Simulation summary

Task: estimate the GGA-PBE result for CsCl-type MoTa (under +1.8% shear between [001] and [110]).
Answer: lowest Γ-point phonon frequency excluding acoustic modes (imaginary reported as negative) 218.2 cm⁻¹